r2SCAN+rVV10 gives acetic acid adsorbed on Si(100)-(2×1), with one F on each dimer atom (coverage 0.85 per nm², intact) (remark: not checked against measurements; at best metastable, as a reacted form is lower in r2SCAN+rVV10) an energy of adsorption, negative when adsorption is favorable of -0.78 eV.
vdW-DF2 gives COS on unpassivated RuAl(110) (coverage 1.00 per nm², intact) (remark: the same calculation in r2SCAN+rVV10 missed its lab check; at best metastable, as a reacted form is lower in r2SCAN+rVV10) an energy of adsorption, negative when adsorption is favorable of -0.79 eV.
RPBE-D3//r2SCAN+rVV10 predicts that SiHCl3 on clean monoclinic ZrO2(-111) (coverage 0.75 per nm², intact) (remark: not checked against measurements; at best metastable, as a reacted form is lower in r2SCAN+rVV10) has an energy of adsorption, negative when adsorption is favorable of -0.98 eV.
rev-vdW-DF2//r2SCAN+rVV10 predicts that 2,2,6,6-tetramethyl-3,5-heptanedione (enol) adsorbed on β-Si3N4(0001) with 6.0 F and 6.0 NH per nm² (coverage 0.67 per nm², intact) (remark: not checked against measurements) has an energy of adsorption, negative when adsorption is favorable of -0.63 eV.
r2SCAN+rVV10 predicts that Ni(EtCp)2 adsorbed on bare Cu(111) (coverage 0.67 per nm², intact) (remark: this method missed its lab check; at best metastable, as a reacted form is lower in r2SCAN+rVV10) has an energy of adsorption, negative when adsorption is favorable of -1.36 eV.
optB88-vdW//rev-vdW-DF2 gives atomic Zn adsorbate/Ru(0001) system (remark: the same calculation in rev-vdW-DF2 missed its lab check) an Ead (negative = bound) of -1.59 eV and a formation energy relative to Zn(s) of -0.53 eV.
r2SCAN+rVV10//rev-vdW-DF2 predicts that C2H6 adsorbed on the (110) facet of Mo5Si3 with Si as the terminating layer (remark: the same calculation in rev-vdW-DF2 missed its lab check) has an Ead (negative = bound) of -0.26 eV and a ΔE_form (ref. CH4(g) and H2(g)) of 0.54 eV.
RPBE//rev-vdW-DF2 gives I(ads) on TiSi(210) (Si termination, cell axes b < c < a) (remark: the same calculation in rev-vdW-DF2 missed its lab check) an Ead (negative = bound) of -2.09 eV and a ΔE_form (ref. HI(g) and H2(g)) of -1.06 eV.
optB88-vdW//rev-vdW-DF2 gives SiH4 adsorbed on the N(CH3)2-precovered, Si-terminated C54-TiSi2(111) surface (3.7 N(CH3)2/nm²) (1.36 nm² cell) (remark: the same calculation in rev-vdW-DF2 missed its lab check on clean surfaces; an adsorbed state may be short-lived; it may split as it lands) an Ead (negative = bound) of -0.32 eV.
r2SCAN+rVV10 predicts that (3-aminopropyl)triethoxysilane adsorbed on bare W(110) (coverage 0.67 per nm², intact) (remark: this method missed its lab check) has an energy of adsorption, negative when adsorption is favorable of -2.93 eV.
optB88-vdW//rev-vdW-DF2 predicts that PF3 on the (110) surface of molybdenum precovered with 4.6 nitrogen atoms per nm² (1.75 nm² cell) (remark: the same calculation in rev-vdW-DF2 missed its lab check on clean surfaces; the search may have missed a lower arrangement of the layer) has an Ead (negative = bound) of -1.59 eV.
rev-vdW-DF2//r2SCAN+rVV10 gives TiCl4 on NH2/H-terminated GaN(10-10), one NH2 per top Ga and one H per top N (coverage 1.01 per nm², intact) (remark: not checked against measurements) an energy of adsorption, negative when adsorption is favorable of -1.55 eV.
RPBE-D3//r2SCAN+rVV10 predicts that O3 adsorbed on hydroxylated rutile SnO2(110), with 4.7 terminal OH and 4.7 bridging OH per nm² (coverage 0.78 per nm², intact) (remark: not checked against measurements; depends on the slab's thickness) has an energy of adsorption, negative when adsorption is favorable of -0.18 eV.
rev-vdW-DF2 gives the N(CH3)3 adsorbate on Rh(111) (remark: this method missed its lab check) an Ead (negative = bound) of -1.33 eV and a formation energy relative to CH4(g), NH3(g) and H2(g) of 1.29 eV.
rev-vdW-DF2//r2SCAN+rVV10 predicts that Zr(NMe2)4 adsorbed on chlorinated monoclinic HfO2(-111), with 2.3 terminal Cl and 6.9 bridging Cl per nm² (coverage 0.76 per nm², intact) (remark: not checked against measurements) has an energy of adsorption, negative when adsorption is favorable of -0.67 eV.
r2SCAN+rVV10 predicts that SiHMe3 adsorbed on hydroxylated hexagonal La2O3(0001), with 10.0 OH per nm² (coverage 0.83 per nm², intact) (remark: not checked against measurements; one of several forms of this termination; the surface is metastable, as it has a lower form) has an energy of adsorption, negative when adsorption is favorable of -0.54 eV.
RPBE-D3//r2SCAN+rVV10 gives Cl* on clean GaP(110) (coverage 0.80 per nm²) (remark: the same calculation in r2SCAN+rVV10 missed its lab check) an energy of adsorption, negative when adsorption is favorable of -2.37 eV and an adsorption energy referenced to half a gas-phase Cl2 molecule of -1.07 eV.
rev-vdW-DF2//r2SCAN+rVV10 predicts that Ge(100)-(2×1) with one H on each dimer atom and adsorbed C2H6 (coverage 0.78 per nm², intact) (remark: not checked against measurements) has an energy of adsorption, negative when adsorption is favorable of -0.17 eV.
optB88-vdW//rev-vdW-DF2 predicts that CO2 adsorbed on the (10-12) facet of NbSi2 with Si as the terminating layer (remark: the same calculation in rev-vdW-DF2 missed its lab check; the surface itself rearranges; some starts fell apart, so it may be short-lived) has an Ead (negative = bound) of -0.66 eV and a formation energy relative to H2O(g), CH4(g) and H2(g) of 1.21 eV.
ωB97M-V//r2SCAN+rVV10 predicts that NH2 adsorbed on amorphous SiO2 with 4.1 OH per nm² (coverage 0.69 per nm², intact) (remark: the same calculation in r2SCAN+rVV10 missed its lab check; one small patch, and a learned potential made the glass; the surface is metastable, as it has a lower form) has an energy of adsorption, negative when adsorption is favorable of -0.68 eV.
rev-vdW-DF2 gives Al(CH3)3 adsorbed on Al/Sc-terminated Al3Sc(111) (remark: this method missed its lab check) an Ead (negative = bound) of -1.07 eV and a formation energy E_f with respect to solid aluminum and gaseous CH4 and H2 of 0.94 eV.
RPBE-D3//r2SCAN+rVV10 predicts that O3 on unpassivated In0.5Ga0.5As(110) (coverage 0.69 per nm², intact) (remark: the same calculation in r2SCAN+rVV10 missed its lab check; the alloy is an ordered stand-in; at best metastable, as a reacted form is lower in r2SCAN+rVV10) has an energy of adsorption, negative when adsorption is favorable of -1.85 eV.
r2SCAN+rVV10 predicts that Mo(C6H6)2 adsorbate on the clean (0001) surface of cobalt (coverage 1.19 per nm², intact) (remark: this method missed its lab check; partly dissociated, with a bond stretched by over 18%) has an energy of adsorption, negative when adsorption is favorable of -1.70 eV.
RPBE-D3//r2SCAN+rVV10 gives Sn(NEtMe)4 adsorbed on hydroxylated α-Al2O3(0001), with 15.3 bridging OH per nm² (coverage 0.73 per nm², intact) (remark: not checked against measurements) an energy of adsorption, negative when adsorption is favorable of -1.16 eV.
rev-vdW-DF2//r2SCAN+rVV10 predicts that H2 on chlorinated rutile TiO2(110) (2.6 terminal Cl and 2.6 bridging Cl per nm²) (coverage 0.87 per nm², intact) (remark: not checked against measurements; depends on the slab's thickness) has an energy of adsorption, negative when adsorption is favorable of -0.16 eV.
RPBE//rev-vdW-DF2 predicts that SiCl3I adsorbed on the (10-12) facet of TaSi2 with Si as the terminating layer (remark: the same calculation in rev-vdW-DF2 missed its lab check) has an Ead (negative = bound) of 0.26 eV and a ΔE_form (ref. HCl(g), SiH4(g), HI(g), H2(g)) of -2.35 eV.
ωB97M-V//r2SCAN+rVV10 gives Si0.5Ge0.5(100)-(2×1) with Cl-capped dimers (one Cl per dimer atom) and adsorbed C2H6 (coverage 0.82 per nm², intact) (remark: not checked against measurements; one random arrangement of the alloy) an energy of adsorption, negative when adsorption is favorable of -0.18 eV.
HSE06-D3//r2SCAN+rVV10 gives H2O2 adsorbate on a fluorinated wurtzite-type ZnO(10-10) slab, 11.9 F atoms/nm² (coverage 0.75 per nm², intact) (remark: not checked against measurements; the surface is metastable, as it has a lower form) an energy of adsorption, negative when adsorption is favorable of -0.87 eV.
rev-vdW-DF2 gives Ti(NMe2)4 adsorbed on bare NiAl(110) (coverage 1.08 per nm², intact) (remark: the same calculation in r2SCAN+rVV10 missed its lab check) an energy of adsorption, negative when adsorption is favorable of -1.54 eV.
rev-vdW-DF2 predicts that SiMe3Cl adsorbed on Ir(111), with a quarter layer of O in fcc hollows (2×2) (coverage 0.98 per nm², intact) (remark: not checked against measurements; at best metastable, as a reacted form is lower in r2SCAN+rVV10) has an energy of adsorption, negative when adsorption is favorable of -0.74 eV.
r2SCAN+rVV10//rev-vdW-DF2 predicts that CH3CH2CH3 adsorbed on the (010) surface of NiSi with mixed Ni/Si termination (lattice parameters b < a < c) (remark: the same calculation in rev-vdW-DF2 missed its lab check) has an Ead (negative = bound) of -0.36 eV and a ΔE_form (ref. CH4(g) and H2(g)) of 1.15 eV.
r2SCAN+rVV10//rev-vdW-DF2 predicts that Al(CH3CH(CH2)CH3)2Cl adsorbed on Al/Rh-terminated RhAl(110) (remark: the same calculation in rev-vdW-DF2 missed its lab check; an adsorbate has partly split) has an Ead (negative = bound) of -2.42 eV and a formation energy taking Al(s), CH4(g), HCl(g) and H2(g) as the reference states of 2.20 eV.